Calculated properties

1. In2Ga2AlP5 (R3m): PBE cell volume per atom 23 A^3/atom
2. Co2Ag2Al3 (Cm, #8), +1% uniaxial strain along [001]: PET-OMat-S (machine-learned potential) cell volume per atom 15 A^3/atom